Simulation summary

When In3Al3Sb3PAs2 in Cm is calculated with PBEsol, the average volume per atom is 27.9 Å³/atom.